Q: What does r2SCAN give for orthorhombic MgRh<sub>2</sub>Y<sub>2</sub> [Immm, no. 71]?
A: The electrons per atom (filled shells, Y 4d) is 2.0, the band centre from the Fermi level (filled shells, Y 4d) is -2.23 eV, the electrons per atom (filled shells, Rh 4d) is 8.6 and the band centre from the Fermi level (filled shells, Rh 4d) is -2.32 eV.

Q: What does r²SCAN+rVV10 give for triclinic C<sub>16</sub>H<sub>10</sub>O<sub>2</sub>S [P-1, no. 2]?
A: The electrons per atom (filled shells, S 3p) is 3.8 and the band centre from the valence band top (filled shells, S 3p) is -2.90 eV.

Task: estimate the r2SCAN result for rhombohedral Al<sub>2</sub>S<sub>6</sub>Zn<sub>3</sub> [R3, no. 146].
Answer: electrons per atom (filled shells, Zn 3d) 10, band centre from the valence band top (filled shells, Zn 3d) -6.14 eV, electrons per atom (filled shells, Al 3p) 1.6, electrons per atom (filled shells, S 3p) 5.0 and band centre from the valence band top (filled shells, S 3p) -2.60 eV

Task: estimate the r²SCAN+rVV10 result for Na3LiAt4 [Cmmm].
Answer: electrons per atom (filled shells, At 6p) 5.7 and band centre from the valence band top (filled shells, At 6p) -1.12 eV

Q: What does r2SCAN give for orthorhombic U<sub>2</sub>SiO<sub>8</sub>·2H<sub>2</sub>O [Fddd, no. 70]?
A: The electrons per atom (filled shells, Si 3p) is 0.8, the band centre from the valence band top (filled shells, Si 3p) is -3.96 eV, the electrons per atom (filled shells, O 2p) is 4.7 and the band centre from the valence band top (filled shells, O 2p) is -2.66 eV.

Task: estimate the r2SCAN result for trigonal KO<sub>3</sub>RbTe [P-3, no. 147].
Answer: electrons per atom (filled shells, Rb 4p) 6.0, band centre from the valence band top (filled shells, Rb 4p) -9.24 eV, electrons per atom (filled shells, K 3p) 6.0, band centre from the valence band top (filled shells, K 3p) -11.48 eV, electrons per atom (filled shells, Te 5s) 1.2 and band centre from the valence band top (filled shells, Te 5s) -7.85 eV

Q: What does r2SCAN give for tetragonal CrIn<sub>5</sub>Mg [P4/mmm, no. 123]?
A: The electrons per atom (filled shells, Cr 3d) is 5.0, the band centre from the Fermi level (filled shells, Cr 3d) is -2.01 eV, the electrons per atom (filled shells, In 5s) is 1.2, the band centre from the Fermi level (filled shells, In 5s) is -5.34 eV, the electrons per atom (filled shells, In 5p) is 2.1 and the band centre from the Fermi level (filled shells, In 5p) is -3.31 eV.

Q: What does r2SCAN give for hexagonal Cs<sub>2</sub>O<sub>6</sub>S<sub>2</sub> [P6<sub>3</sub>mc, no. 186]?
A: The electrons per atom (filled shells, Cs 5p) is 6.0, the band centre from the valence band top (filled shells, Cs 5p) is -5.83 eV, the electrons per atom (filled shells, S 3p) is 1.8, the band centre from the valence band top (filled shells, S 3p) is -6.28 eV, the electrons per atom (filled shells, O 2p) is 4.9 and the band centre from the valence band top (filled shells, O 2p) is -2.64 eV.

Task: estimate the r²SCAN+rVV10 result for triclinic C<sub>15</sub>H<sub>18</sub>N<sub>2</sub>O<sub>4</sub>S [P-1, no. 2].
Answer: electrons per atom (filled shells, N 2p) 3.6, band centre from the valence band top (filled shells, N 2p) -4.85 eV, electrons per atom (filled shells, S 3p) 1.4 and band centre from the valence band top (filled shells, S 3p) -6.68 eV

Q: What does r2SCAN give for Bi2O2Se [I4/mmm]?
A: The electrons per atom (filled shells, Bi 6s) is 1.8, the band centre from the valence band top (filled shells, Bi 6s) is -9.47 eV, the electrons per atom (filled shells, Bi 6p) is 1.5, the band centre from the valence band top (filled shells, Bi 6p) is -4.22 eV, the electrons per atom (filled shells, O 2p) is 4.9 and the band centre from the valence band top (filled shells, O 2p) is -3.88 eV.

Task: estimate the r2SCAN result for Fe<sub>7</sub>W<sub>6</sub> μ phase.
Answer: electrons per atom (filled shells, W 5d) 5.0, band centre from the Fermi level (filled shells, W 5d) -2.87 eV, electrons per atom (filled shells, Fe 3d) 6.7 and band centre from the Fermi level (filled shells, Fe 3d) -2.75 eV

Q: What does r²SCAN+rVV10 give for monoclinic CuNb<sub>4</sub>Se<sub>8</sub> [C2/m, no. 12]?
A: The electrons per atom (filled shells, Cu 3d) is 9.7, the band centre from the Fermi level (filled shells, Cu 3d) is -2.59 eV, the electrons per atom (filled shells, Nb 4d) is 4.1, the band centre from the Fermi level (filled shells, Nb 4d) is -2.69 eV, the electrons per atom (filled shells, Se 4p) is 4.4 and the band centre from the Fermi level (filled shells, Se 4p) is -3.31 eV.

Q: What does r2SCAN give for tetragonal Ga<sub>6</sub>MoTi [P4/mmm, no. 123]?
A: The electrons per atom (filled shells, Ti 3d) is 3.2, the band centre from the Fermi level (filled shells, Ti 3d) is -1.90 eV, the electrons per atom (filled shells, Mo 4d) is 5.5, the band centre from the Fermi level (filled shells, Mo 4d) is -2.78 eV, the electrons per atom (filled shells, Ga 4s) is 1.0 and the band centre from the Fermi level (filled shells, Ga 4s) is -7.10 eV.

Task: estimate the r2SCAN result for orthorhombic LaNaO<sub>7</sub>P<sub>2</sub> [Pnma, no. 62].
Answer: electrons per atom (filled shells, La 5d) 1.0, band centre from the valence band top (filled shells, La 5d) -3.35 eV, electrons per atom (filled shells, La 4f) 0.2, band centre from the valence band top (filled shells, La 4f) -2.14 eV, electrons per atom (filled shells, P 3p) 1.1 and band centre from the valence band top (filled shells, P 3p) -5.03 eV

Task: estimate the r2SCAN result for triclinic Bi<sub>2</sub>MgO<sub>6</sub>Ti [P1, no. 1].
Answer: electrons per atom (filled shells, Bi 6s) 1.7, band centre from the valence band top (filled shells, Bi 6s) -8.18 eV, electrons per atom (filled shells, Bi 6p) 1.4, band centre from the valence band top (filled shells, Bi 6p) -3.39 eV, electrons per atom (filled shells, Ti 3d) 2.0 and band centre from the valence band top (filled shells, Ti 3d) -3.03 eV

Task: estimate the r²SCAN+rVV10 result for orthorhombic AuCClO [Cmcm, no. 63].
Answer: electrons per atom (filled shells, Cl 3p) 5.5 and band centre from the valence band top (filled shells, Cl 3p) -2.07 eV

Task: estimate the r2SCAN result for cubic B<sub>3</sub>Ca<sub>5</sub>N<sub>6</sub> [Im-3m, no. 229].
Answer: electrons per atom (filled shells, B 2p) 1.5, band centre from the Fermi level (filled shells, B 2p) -6.85 eV, electrons per atom (filled shells, N 2p) 4.5 and band centre from the Fermi level (filled shells, N 2p) -6.07 eV

Task: estimate the r2SCAN result for tetragonal AgIn<sub>3</sub>Sc<sub>12</sub> [P4/mmm, no. 123].
Answer: electrons per atom (filled shells, In 5p) 2.9 and band centre from the Fermi level (filled shells, In 5p) -1.88 eV

Task: estimate the r²SCAN+rVV10 result for monoclinic Li<sub>3</sub>Pa<sub>2</sub>Se<sub>6</sub>Tl [C2/m, no. 12].
Answer: electrons per atom (filled shells, Se 4p) 4.6 and band centre from the valence band top (filled shells, Se 4p) -3.04 eV

Task: estimate the r²SCAN+rVV10 result for tetragonal GeInNaTe<sub>4</sub> [I-4, no. 82].
Answer: electrons per atom (filled shells, In 5s) 1.1, band centre from the valence band top (filled shells, In 5s) -5.51 eV, electrons per atom (filled shells, In 5p) 1.8, electrons per atom (filled shells, Ge 4s) 1.4, band centre from the valence band top (filled shells, Ge 4s) -8.92 eV and electrons per atom (filled shells, Ge 4p) 2.5

Task: estimate the r²SCAN+rVV10 result for triclinic C<sub>22</sub>H<sub>18</sub>CuN<sub>2</sub>O<sub>18</sub>Yb<sub>2</sub> [P-1, no. 2].
Answer: electrons per atom (filled shells, N 2p) 3.4, band centre from the valence band top (filled shells, N 2p) -5.21 eV, electrons per atom (filled shells, H 1s) 0.6, band centre from the valence band top (filled shells, H 1s) -5.80 eV, electrons per atom (filled shells, Yb 5d) 1.1 and band centre from the valence band top (filled shells, Yb 5d) -4.82 eV

Q: What does r²SCAN+rVV10 give for orthorhombic Er<sub>2</sub>PbSe<sub>4</sub> [Pnma, no. 62]?
A: The electrons per atom (filled shells, Pb 6s) is 2.0, the band centre from the valence band top (filled shells, Pb 6s) is -7.17 eV, the electrons per atom (filled shells, Pb 6p) is 1.4, the electrons per atom (filled shells, Er 5d) is 1.8, the electrons per atom (filled shells, Se 4p) is 4.7 and the band centre from the valence band top (filled shells, Se 4p) is -1.91 eV.

Task: estimate the r2SCAN result for orthorhombic In<sub>5</sub>LaPt<sub>2</sub> [Immm, no. 71].
Answer: electrons per atom (filled shells, La 5d) 1.9, band centre from the Fermi level (filled shells, La 5d) -2.53 eV, electrons per atom (filled shells, La 4f) 0.2, band centre from the Fermi level (filled shells, La 4f) -1.66 eV, electrons per atom (filled shells, Pt 5d) 9.0 and band centre from the Fermi level (filled shells, Pt 5d) -3.65 eV

Task: estimate the r2SCAN result for orthorhombic AgIrZn<sub>6</sub> [Pmm2, no. 25].
Answer: electrons per atom (filled shells, Ir 5d) 8.6, band centre from the Fermi level (filled shells, Ir 5d) -2.70 eV, electrons per atom (filled shells, Ag 4d) 9.8, band centre from the Fermi level (filled shells, Ag 4d) -5.79 eV, electrons per atom (filled shells, Zn 3d) 10 and band centre from the Fermi level (filled shells, Zn 3d) -7.80 eV